Calculated properties

- In2O3(111) (bixbyite, clean surface), surface In atom (bonded to 5 O, and to N of the adsorbate; 1.0 Å below the adsorbate-free surface's top heavy atom; one of 2 alike) beside intact adsorbed HfCp(NMe2)3, 0.56 nm⁻² coverage: r²SCAN+rVV10 (remark: at best metastable, as a reacted form is lower) length of the shortest indium–oxygen bond 2.15 Å, longest In–O bond length 2.31 Å, surface–adsorbate In–N bond length 2.32 Å